First-principles data

## film of YPt₃ on gallium nitride (101̄0)
r2SCAN with HSE06 band edges results
remark: this method failed its lab check
Φ_Bn: 1.08 eV
Φ_Bp: 2.07 eV

## I-42m Zr3GeO8(001) on Pnma NiSi(001)
r2SCAN+rVV10 results
remark: this method missed its lab check
out-of-plane static ε_r of the film: 15.7

## NaCl-type potassium iodide (100) with a monoclinic Ba₃As₁₄(001) overlayer
r2SCAN+rVV10 results
work of separation W_sep: 0.15 J m-2
shortest interfacial contact distance: 3.38 Å
interface dipole Δ: 0.09 eV

## tetragonal cadmium germanium arsenide (101) with a tetragonal zinc tin arsenide (101) overlayer, coincidence cell 2
HSE06 hybrid DFT results
remark: not checked against measurements
valence-band offset (ZnSnAs₂ minus CdGeAs₂): 0.02 eV
conduction-band offset (ZnSnAs₂ minus CdGeAs₂): 0.23 eV

## monoclinic ditellurium pentoxide (001) with a ζ-Fe2N-type ditungsten carbide (010) overlayer
r2SCAN+rVV10 results
shortest interfacial contact distance: 1.96 Å
interface dipole Δ: -1.57 eV

## sodium oxide (110)–nickel monoaluminide (110) interface
r2SCAN+rVV10 results
interfacial spacing d: 2.19 Å

## body-centered cubic tantalum(110) with a bixbyite lutetium oxide (110) overlayer
r2SCAN+rVV10 results
remark: an idealized interface; this method failed its lab check
inverse areal capacitance of the interface with ions held fixed: -1.4 m²/F
ΔEOT (frozen ions): -0.5 Å

## monoclinic InGa₃N₄(010) [wurtzite (11-20)] with a cubic potassium hexachloropalladate(IV) (111) overlayer
r2SCAN+rVV10 results
work of separation W_sep: 0.57 J m-2
shortest interfacial contact distance: 1.78 Å
interface dipole Δ: 0.52 eV

## Pca21 HfO2(210) on C2/c Ta2O5(100)
r2SCAN+rVV10 with HSE06 band edges results
valence-band offset (HfO₂ minus Ta₂O₅): 0.72 eV
conduction-band offset (HfO₂ minus Ta₂O₅): 2.08 eV

## cubic zinc gallate (111) with a hexagonal tungsten diboride (0001) overlayer
r2SCAN+rVV10 results
remark: this method failed a lab check: work of separation
work of separation W_sep: 3.13 J m-2

## film of Be₂Fe on gallium nitride (0001)
r2SCAN with HSE06 band edges results
remark: this method failed its lab check
Φ_Bn: 0.43 eV
Φ_Bp: 2.72 eV

## rhombohedral Ga₇Te₁₀(011̄2) with an orthorhombic lanthanum yttrium oxide (100) overlayer
r2SCAN+rVV10 with HSE06 band edges results
valence-band offset (LaYO₃ minus Ga₇Te₁₀): -1.66 eV
conduction-band offset (LaYO₃ minus Ga₇Te₁₀): 3.21 eV